Computed values

compound	system	method	remark	ΔG°(25 °C) [kJ/mol]
aqueous conversion of [Co(C3H2O4)(H2O)4] (octahedral, quartet, ligand bound by 2 carboxyl O) to [Co(C3H2O4)(H2O)3] (trigonal bipyramidal, quartet, ligand bound by 2 carboxyl O)	balanced by liquid water; ligand, in any protonation state: malonate	r2SCAN-D4/SMD//B3LYP-D4 with no outer waters	not checked against measurements	9.9
aqueous conversion of [Co(C3H4N2)(OH)(H2O)4]⁺ (octahedral, quartet, ligand bound by 1 ring N, protonated at ring N) to [Co(C3H4N2)(OH)(H2O)3]⁺ (trigonal bipyramidal, quartet, ligand bound by 1 ring N, protonated at ring N)	balanced by liquid water; ligand, in any protonation state: imidazole	PBE0-D3(BJ)/SMD//B3LYP-D4 with no outer waters	not checked against measurements	-1.6
the aqueous conversion of [FeCl(OH)(H2O)4]⁺ (octahedral, sextet) to [FeCl(OH)(H2O)3]⁺ (trigonal bipyramidal, sextet)	balanced by liquid water	ωB97M-V/SMD//B3LYP-D4 with no outer waters	not checked against measurements	13.7
the aqueous conversion of [MoO3F(H2O)]⁻ (distorted trigonal bipyramidal, singlet) to [MoO3F]⁻ (tetrahedral, singlet)	balanced by liquid water	ωB97M-V/SMD//B3LYP-D4 with no outer waters	not checked against measurements	-16.4
aqueous conversion of [Ru(NH3)(OH)4(H2O)] (octahedral, triplet) to [Ru(NH3)(OH)4(H2O)] (octahedral, singlet)	-	r2SCAN-D4/SMD//B3LYP-D4 with no outer waters	not checked against measurements	30.6
aqueous conversion of [Hf(C6H5O7)(OH)(H2O)3] (distorted capped trigonal prismatic, singlet, ligand bound by 1 alcohol O and 2 carboxyl O, protonated at carboxyl O) to [Hf(C6H6O7)(OH)2(H2O)2] (pentagonal bipyramidal, singlet, ligand bound by 1 alcohol OH and 2 carboxyl O, protonated at carboxyl O and coordinated alcohol O)	balanced by liquid water; ligand, in any protonation state: citrate	LC-ωPBE-D3(BJ)/SMD//B3LYP-D4 with no outer waters	not checked against measurements	11.8
the aqueous conversion of [RuF(OH)2(H2O)3]⁺ (octahedral, triplet) to [RuOF(H2O)4]⁺ (octahedral, triplet)	balanced by liquid water	ωB97M-V/SMD//B3LYP-D4 with no outer waters	not checked against measurements	-4.0
aqueous conversion of [Bi(C2H5O7P2)(OH)(H2O)4]⁻ (distorted pentagonal bipyramidal, singlet, ligand bound by 2 phosphoryl O, protonated at alcohol O and phosphoryl O) to [Bi(C2H5O7P2)(OH)(H2O)2]⁻ (octahedral, singlet, ligand bound by 1 alcohol OH and 2 phosphoryl O, protonated at coordinated alcohol O and phosphoryl O)	balanced by liquid water; ligand, in any protonation state: 1-hydroxyethane-1,1-diphosphonate	ωB97M-V/SMD//B3LYP-D4 with no outer waters	not checked against measurements	1.0
aqueous conversion of [RuOF5]⁻ (octahedral, singlet) to [RuOF5]⁻ (octahedral, triplet)	-	LC-ωPBE-D3(BJ)/SMD//B3LYP-D4 with no outer waters	not checked against measurements; a closed shell was kept, though an open one is lower	-3.9
aqueous conversion of [Ti(C7H5O2)(OH)3(H2O)2] (distorted octahedral, singlet, ligand bound by 1 carboxyl O) to [Ti(C7H5O2)(OH)3] (trigonal bipyramidal, singlet, ligand bound by 2 carboxyl O)	balanced by liquid water; ligand, in any protonation state: benzoate	LC-ωPBE-D3(BJ)/SMD//B3LYP-D4 with no outer waters	not checked against measurements	-6.0
aqueous conversion of [NiCl3(H2O)3]⁻ (octahedral, triplet) to [NiCl3(H2O)2]⁻ (square pyramidal, triplet)	liquid water as the balancing species	PBE0-D3(BJ)/SMD//B3LYP-D4 with no outer waters	not checked against measurements	3.2
aqueous conversion of [ZrF5(H2O)]⁻ (octahedral, singlet) to [ZrF5(H2O)2]⁻ (capped octahedral, singlet)	liquid water as the balancing species	ωB97M-V/SMD//B3LYP-D4 with 12 explicit outer waters and a learned potential's vibrations	not checked against measurements; unsure by about 10 kJ/mol	23.0